Within DFT (r2SCAN), a sheet of Pt2SSe3 (+1.2% biaxial strain in its plane) (remark: doubtful) is found to have a conduction band minimum below the vacuum level of 4.8 eV.
A 2D form of SiSe2 was studied in PBE+rVV10L, where its conduction band minimum below the vacuum level equals 5.2 eV.
Within hybrid DFT (HSE06), a 2D form of InSbSeTe2 (remark: doubtful) is found to have a conduction band minimum below the vacuum level of 4.2 eV.
A 2D form of WSTe was studied in RPBE (remark: doubtful), where its conduction band minimum below the vacuum level equals 3.9 eV.
Within DFT (PBEsol), a 2D form of InBr3 is found to have a conduction band minimum below the vacuum level of 4.2 eV.
Within DFT-LDA, a 2D form of ordered Sn0.5Ge0.5S is found to have a conduction band minimum below the vacuum level of 4.1 eV.
Within PBE0@PBE, a sheet of BiInSeTe2 is found to have a conduction band minimum below the vacuum level of 4.5 eV.
Within rSCAN, a sheet of GeSb2Te4 (remark: doubtful) is found to have a conduction band minimum below the vacuum level of 4.2 eV.
Within HSE06@PBE, a sheet of GaS is found to have a conduction band minimum below the vacuum level of 3.5 eV.
A 2D form of MoSe2 (strained +1% along both in-plane axes) was studied in revPBE, where its conduction band minimum below the vacuum level equals 4.1 eV.
A 2D form of ordered GeS0.5Se1.5 (keeping the Sn2SSe3 lattice) was studied in DFT (PBE), where its conduction band minimum below the vacuum level equals 6.0 eV.
A 2D form of GeSSe was studied in DFT (PBEsol) (remark: doubtful), where its conduction band minimum below the vacuum level equals 5.9 eV.
Within DFT (r2SCAN), a 2D form of Sb2Te3 (strained +2% along both in-plane axes) is found to have a conduction band minimum below the vacuum level of 4.6 eV.
A 2D form of GeSe (uniaxial Δa/a0 = +1.5%, with a the shortest lattice vector) was studied in DFT-LDA, where its conduction band minimum below the vacuum level equals 3.6 eV.
Within DFT (PBEsol), a 2D form of In2GaSb3S9 (remark: doubtful) is found to have a conduction band minimum below the vacuum level of 4.6 eV.
Within DFT (PBE), a 2D form of ordered In0.75Ga0.25S (strained -0.5% along both in-plane axes) (remark: doubtful) is found to have a conduction band minimum below the vacuum level of 4.4 eV.